Simulation summary

reduced-density amorphous InGaZnO4 (ρ = 5.53 g cm⁻³), O atom (bonded to 2 In and 1 Ga; 2.56 Å from the defect) at interstitial H (charge +1; as a hydroxyl; nearest metals Zn at 2.3 Å, Zn at 2.4 Å, In at 2.5 Å, Ga at 2.7 Å and Ga at 3.4 Å) / HSE06 on r2SCAN geometries (remark: such values missed their lab check; a learned potential made the glass) / C_Q(¹⁷O): 4.60 MHz
diamond cubic Si (Fd-3m, #227), substitutional S dopant neighboring a substitutional Al dopant (S(Si)–Al(Si)), charge 0, spin 1/2, about Cs symmetry, nucleus: S with 2 Si at 2.30 Å and 1 Al at 2.43 Å, part of the defect, 2.76 Å from the atom with the most spin / r2SCAN on HSE06 geometries (remark: the isotropic part lacks core polarization) / isotropic ³³S hyperfine constant: 170 MHz / b(³³S) [A∥ = a + 2b]: 2.27 MHz
bare TiN(100), MoF6 adsorbed on a full inhibitor layer of acetylacetone (enol) (bound by Hacac → C5H7O2* + ½ H2; 3.4 per nm²), 1.78 nm² cell, gas at 10 Pa / transition-state theory on rev-vdW-DF2//r2SCAN+rVV10 (remark: not checked against measurements; each molecule is taken to wait as the bound ion; its electronic state is in doubt; the adsorbed precursor is ionized, so this holds only at about one per cell; with estimated vibrations) / log10(equilibrium coverage) of the molecularly adsorbed species at 400 °C, as a fraction of sites and with reactions neglected: -0.1
gaseous MoCl4(NEt2), name: tetrachloro(diethylamido)molybdenum / ωB97X-D3(BJ) / Hirshfeld partial charge on molybdenum: 0.67 e / lowest Cl Hirshfeld atomic charge: -0.26 e / max. Hirshfeld charge on one Cl atom: -0.17 e / Hirshfeld charge of the diethylamido group: 0.21 e / spin population (Hirshfeld) of the molybdenum atom: 0.84 / least positive Hirshfeld spin population of any chlorine atom: 0.04
Si27C18O45H54 model of organosilicate glass (SiCOH) with a methyl-to-silicon ratio of 2:3, reaction Si-CH3 + CH3OH → Si-OCH3 + CH4 of one molecule with one Si-CH3 bond, for one representative 1.85 Å Si–C bond, attacked Si coordinated by 3 O and 1 C, leaving C by 3 H and 1 Si, at 111°, 111° and 111° to the breaking bond / r2SCAN on r2SCAN+rVV10 geometries (remark: not checked against measurements; the glass is a bond-switching model) / pre-reactive complex energy relative to the separated reactants (free molecule and empty glass): -0.14 eV
amorphous 3:1:1 indium-gallium-zinc oxide, H atom (neighbours Ga at 1.56 Å (which has 3 O), Ga at 2.12 Å (4 O); nearest O at 2.34 and 2.35 Å) at interstitial H (charge -1; as H on metal; nearest metals Ga at 1.6 Å, Ga at 2.1 Å, Ga at 3.1 Å, In at 3.2 Å and In at 3.2 Å) / LAK on r2SCAN geometries (remark: such values missed their lab check, which had only other elements; a learned potential made the glass; usually not the lowest form at this charge) / ²H quadrupole coupling C_Q (eQV_zz/h): 0.086 MHz / asymmetry parameter η of the electric field gradient tensor: 0.11
single copper adatom on copper (111) with zinc on a quarter of the top-layer lattice sites / r2SCAN+rVV10 (remark: the added element's arrangement is assumed) / shortest interatomic distance to Cu at the equilibrium adsorption site (lowest in energy): 2.36 Å / adsorption height at the most stable site, measured from the clean surface's topmost atom: 1.69 Å / net atomic charge from Bader analysis at the most stable site: 0.03 e / absolute Hirshfeld spin moment of the adatom at its most stable site: 0.00 Bohr magnetons
a single C adatom on bare tetragonal W2N(001), of the β-Mo2N type / r2SCAN+rVV10 (remark: this method missed its lab check on barriers; the adatom is metastable, as it's lower once it enters or rearranges the surface; the slab's magnetism may be an artefact; the surface is metastable, as it has a lower form) / lowest hopping diffusion barrier: 1.227 eV
amorphous In-Ga-Zn oxide (In:Ga:Zn = 4:2:3), O atom (bonded to 3 In and 1 Zn; 3.10 Å from the defect) at interstitial H (charge -1; as H on metal; nearest metals In at 1.9 Å, In at 1.9 Å, Zn at 3.5 Å, Zn at 3.5 Å and In at 3.6 Å) / LAK on r2SCAN geometries (remark: such values missed their lab check; a learned potential made the glass; usually not the lowest form at this charge; includes a lasting rearrangement of the glass) / C_Q(¹⁷O): -1.67 MHz
non-crystalline Al2O3 with 7.2 surface OH groups per square nanometer, reaction O-H* + MoCl5 → O-MoCl4* + HCl at a full inhibitor layer of ethanethiol (bound by EtSH + OH* → C2H5S* + H2O; 4.5 per nm²), less one molecule per cell,, 1.11 nm² supercell, gas pressure 10 Pa / transition-state theory on optB88-vdW//r2SCAN+rVV10 (remark: not checked against measurements; one patch of a glass that a learned potential made; the slab has a lower form; with estimated vibrations) / log₁₀ of the net reaction rate per surface site (s⁻¹) at 250 °C, side reactions ignored: 4.1 / log₁₀ of the net reaction rate per surface site (s⁻¹) at 400 °C, side reactions ignored: 3.8 / log₁₀ of the net reaction rate per surface site (s⁻¹) at 550 °C, side reactions ignored: 3.1
interstitial hydrogen in amorphous indium gallium oxide (In:Ga = 1:5), average over O sites having 3 Ga–O bonds / r²SCAN (remark: a learned potential made the glass; not checked against measurements) / ΔE relative to the O-site average, q = +1: 0.04 eV
surface reaction CH3C(CH3)NH(a) → CH3C(CH3)N(a) + H(a) on the Si termination of hexagonal MoSi2(10-11) / rev-vdW-DF2 (remark: not checked against measurements) / reaction energy at infinite separation of the adsorbed species: -0.15 eV
pristine CoSi2(111) with its top three atomic layers stacked Si/Co/Si, etch step NF3(g) → F (on 1 Si) + NF2 (near the surface, with no covalent bond to it) (NF3 breaking its N-F bond), surface area of 1.10 nm² per cell / RPBE//r2SCAN+rVV10 (remark: not checked against measurements; the path was followed in a higher electronic state) / activation barrier relative to the adsorbed state: 0.22 eV / apparent activation barrier relative to the separated reactants: 0.29 eV / reverse activation energy: 2.05 eV / overall activation energy, taken as the largest climb from any state to a later one: 0.29 eV
reaction between adsorbed NH2 and one oxygen adatom yielding surface-bound NH and OH on the Si-terminated (011) face of IrSi (axes chosen so that b < a < c) / r2SCAN+rVV10//rev-vdW-DF2 (remark: the same calculation in rev-vdW-DF2 missed its lab check; a lower minimum lies just before the saddle) / ETS − EIS, with the reactants adsorbed separately as the initial state: 0.06 eV
gaseous PtI3⁺, triplet, rearranged, cation of: platinum triiodide / PBE0-D3(BJ)//ωB97X-D3(BJ) (remark: the singlet is spin-contaminated, so the true gap is probably about twice this; a ground state's spin is unsure) / ΔE_elec(singlet − triplet): 0.04 eV
gaseous BaCl2, name: barium dichloride / ωB97X-D3(BJ) / Hirshfeld partial charge on barium: 0.95 e / Hirshfeld (stockholder) charge of each Cl atom: -0.48 e
Au (Fm-3m, #225), stretched along [100], otherwise unconstrained / r²SCAN (remark: this method missed its lab check; in r2SCAN an instability sets in before the peak) / ideal strength in tension (first peak of the true stress vs. strain curve): 12.9 GPa / ideal strength to Young's modulus ratio: 0.437
bare Ru(0001), C atom (bonded to 3 H and C; one of 2 alike) of intact adsorbed iPrOH, coverage 0.99 per nm² / RPBE ΔSCF on r2SCAN+rVV10 geometries / C 1s core-level binding energy relative to EF (calibrated against one experimental peak): 284.66 eV
gas-phase dissociative ionization e⁻ + SiH3(SMe) → SiH2(SMe)⁺ + H + 2 e⁻ / CCSD(T)//ωB97X-D3(BJ) (remark: not checked against measurements) / 0 K thermochemical limit for the reaction: 10.75 eV
Si3N4 (P6_3/m, #176), beta-Si3N4 structure type, [0001] compression test, cell otherwise relaxed / r²SCAN (remark: past the peak, where the crystal may have given way; past the first instability in r2SCAN) / compressive true stress σ_true at 26% compressive strain: 249.5 GPa
B4 ZnO, Al atom occupying a Zn lattice site (Al(Zn)) / DD-RSH-CAM + a hydrogenic model with r2SCAN's band mass (remark: the host's gap may be too wide; this method missed its lab check) / (+/0) thermodynamic transition level above the valence band edge: 3.91 eV / (+/0) thermodynamic transition level below the conduction band edge: 0.03 eV [observed: ZnO (P63mc): defect level below the conduction band 65 meV (for Al, donor, Zn site, temperature-dependent Hall); ZnO (wurtzite, P63mc): defect level below the conduction band 53 meV, or 0.053 eV (for Al, donor, Zn site)]
NiSi2 film grown by thermal ALD from successive Ni(PF3)4, SiH4 and H2 exposures, in that order, on Si-terminated NiSi2(111), doses: 10 Pa for 2 s then 100 Pa for 10 s then 100 Pa for 10 s, with 5 s purges / a mean-field microkinetic model on r2SCAN+rVV10//rev-vdW-DF2 (worse than guessing on published processes) (remark: this model missed its lab check; no growth of NiSi2; that may be false, as this functional puts deposition too far uphill) / net Ni atom uptake per ALD cycle at 400 °C: 0.00 atoms/nm² / net Si atom uptake per ALD cycle at 400 °C: 0.00 atoms/nm²
loss of one H atom from adsorbed CH3C(C)C to the Ni(111) surface, leaving CH2C(C)C* and H* / harmonic transition-state theory on rev-vdW-DF2 (remark: this method missed its lab check on barriers) / log10 of the forward rate constant in s⁻¹ at 200 °C: 0.1 / log10 of the forward rate constant in s⁻¹ at 300 °C: 2.3 / log10 of the forward rate constant in s⁻¹ at 400 °C: 3.9 / lg(k_rev/s⁻¹) at 300 °C, site-normalised, unit coverages: 7.3
MgSiO3 with an amorphous structure, reaction Mg-O + H2O → Mg-OH + H-O of one molecule with one Mg-O bond, at one 1.91 Å bond picked for a low transition state, with the attacked Mg bonded to 5 O, and the leaving O to 1 Si and 2 Mg at angles of 88° and 170° to the bond, in the product / r2SCAN+rVV10 (remark: a learned potential made the glass; other bonds change too; the attacked bond doesn't fully break) / attacked-Mg Bader charge: 1.72 e / net Bader charge on the departing O: -1.54 e / AIM charge on the oxygen atom from the reactant molecule: -1.43 e / partial charge (Bader) on the transferred H: 0.67 e